According to PET-MAD-S 1.6 (machine-learned potential), Ta2PtCu3 in R-3m has a ΔEf of -0.1 eV atom⁻¹.
At the PBEsol level, Lu4Te3S3 in Pm shows a hole eff. mass (directional harmonic avg.) of 0.297 m_0, an isotropic shear modulus μ (Hill approximation) of 21.53 GPa, an E_Hill of 54.41 GPa, a highest Γ-point phonon frequency of the simulation cell of 296.4 cm-1, a Poisson's ratio (Voigt–Reuss–Hill average) of 0.264 and a longitudinal sound velocity vl (polycrystalline) of 3.083 km/s.
According to PBEsol, TiSiC2 in P-4m2 (+0.8% [100] uniaxial strain) (remark: without LO-TO splitting) has a highest optical phonon frequency at Γ of 756 cm-1.
At the PBEsol level, MgCdZn2 in I-4m2 shows a bulk modulus B of 62 GPa.
At the SCAN+rVV10 level, FeO in Cmcm shows a magnetic moment per atom of 0.0 Bohr magnetons per atom.
According to PET-MAD-S 1.6 (machine-learned potential), BeZn5Te6 in P3m1 has a V/N of 28 Å³/atom.
According to DD-r2SCANH, Bi3SbSe2Te4 in R3m has a calculated smallest valence-to-conduction band gap at the same k-point of 0.855 eV.
At the r2SCAN level, Be2Sn2P3As in C2 ((001) biaxial strain, ε = -2.4%) shows an a of 11.95 Å, a lattice constant b of 5.328 Å, a length of lattice vector c of 5.522 Å, a mass density of 4.443 g/cm³, a mean NN distance of 2.255 Å and a smallest first-neighbour distance of arsenic of 2.262 Å.
According to PBEsol+SOC, Rh3NiGa2 in Cmmm has a DOS within ~0.2 eV of EF of 0.905 states/eV per atom, a largest local magnetic moment (spin contribution) of 0.498 Bohr magnetons and a magnitude of the largest atomic orbital magnetic moment of 0.051 Bohr magnetons.
According to r2SCAN+SOC, LaTi2AlC in P4/mmm (remark: doubtful: the cells may be in different spin or electronic states, so their differences needn't come from the stated change) has a DOS within ~0.2 eV of EF of 0.972 states/eV per atom.
At the PET-MAD-S 1.6 (machine-learned potential) level, RbPN2 in Fd-3m shows an isotropic shear modulus μ (Hill approximation) of 124.5 GPa, an E_Hill of 304.7 GPa, a C11 of 280.4 GPa, a C12 of 135.1 GPa, a C44 of 178.7 GPa and a Poisson's ratio (Voigt–Reuss–Hill average) of 0.223.
According to PBEsol, CdHgZn2Te3Se in Cm has an isotropic shear modulus μ (Hill approximation) of 18.42 GPa, an E_Hill of 48.97 GPa, a highest Γ-point phonon frequency of the simulation cell of 185.4 cm-1, a ΔH_mix relative to CdHgZn2Se4 (P-42m) and CdHgZn2Te4 (P-42m) of 11.72 meV/atom, a Poisson's ratio (Voigt–Reuss–Hill average) of 0.329 and a longitudinal sound velocity vl (polycrystalline) of 3.369 km/s.
According to MS2, KYSeTe in R3m has a calculated smallest valence-to-conduction band gap at the same k-point of 2.554 eV.
According to PBEsol, Cd4PbS3Se2 in Imm2 has a V/N of 28 Å³/atom.
At the BLYP level, NiPtF6 in R-3 shows a magnetic moment per atom of 0.2 Bohr magnetons per atom. In the lab, NiPtF6 (R-3) shows a saturation moment per atom of 0.136 μB (LiSbF6 type, 4.2 K, magnetization vs 1/H).
At the M11 level, Rb4HCl3 in Cmmm (4 GPa) shows a calculated smallest valence-to-conduction band gap at the same k-point of 9.618 eV.
According to HLE16, Sr4CaTe5 in I4/mmm has a hole eff. mass (directional harmonic avg.) of 0.533 m_0.
According to HISS, YCo2Zn in R3m (remark: doubtful: it relaxed to a cell whose proportions differ from the given one's by over 8%) has a calculated band-gap energy of 0.0 eV.
At the PET-OMAD-S (machine-learned potential) level, scheelite-type CaSeO4 shows a bulk modulus B of 83 GPa.
At the PBEsol level, Mg6ZnO7 in R-3m (at 2 GPa) shows a softest optical mode frequency at q = 0 (negative if unstable) of 94.30 cm-1, a κl,avg (300 K) of 17.54 W/m-K, a 300 K lattice thermal conductivity (LTC) transverse to the c axis of 21.04 W/m-K, a κL along the c axis at 300 K of 10.54 W/m-K and an orientation-averaged phonon thermal conductivity at 300 K for isotopically pure material of 18.70 W/m-K.
At the r2SCAN level, Lu2OSeF2 in R-3m ((11-20) biaxial strain, ε = -2%) shows a calculated band-gap energy of 3.2 eV.
At the r2SCAN level, Al5P2As3 in I-4m2 (1.5 GPa) shows a relative volume variation of -1.757 %.
According to PET-MAD-S 1.6 (machine-learned potential), AgAuCuNbTe4 in P222 has a bulk modulus B of 27 GPa.
According to BEEF-vdW, Ta3NbSe8 in R-3m has a V/N of 24 Å³/atom.